Q: What does PBEsol give for Y₂NiIn [P4/mmm]?
A: The crystallographic density D_x is 6.612 g/cm³, the nearest-neighbor distance averaged over all atoms is 2.988 angstrom, the a-axis length is 3.385 angstrom, the c-axis length is 7.700 angstrom and the mean distance between the indium site and the 14 closest atoms is 3.383 angstrom.

Task: estimate the PBEsol result for Cs3KRb2Au3F3 [Cm].
Answer: lowest optical phonon frequency at Γ (imaginary shown as negative) 23.44 cm-1

Task: estimate the HSE06 result for SrCu₂O₃ [Pmmn].
Answer: mean atomic volume 13.3 Å³ per atom

Task: estimate the r2SCAN result for sulvanite-type Cu₃NbTe₄.
Answer: lowest optical phonon frequency at Γ (imaginary shown as negative) 66.15 cm-1, mean κ_lat (T = 300 K) 5.024 W/(m·K) and Tr(κ_L)/3 at 300 K with zero isotopic mass variance 5.111 W/(m·K)